| formula | system | theory | remark | reaction ZPE change, ΔZPE_rxn (product minus separated reactants) [eV] |
|---|---|---|---|---|
| germanium (100)-(2×1) with a single fluorine on each dimer atom | etch step (*Ge)2(*GeF)GeF + F(g) → (*Ge)(*GeF)GeF2 + *Ge• (F• breaking the Ge-Ge back bond), simulation cell with a 1.28 nm² cross-section parallel to the surface | r2SCAN+rVV10 | a structure isn't fully relaxed; its electronic state is in doubt | 0.04 |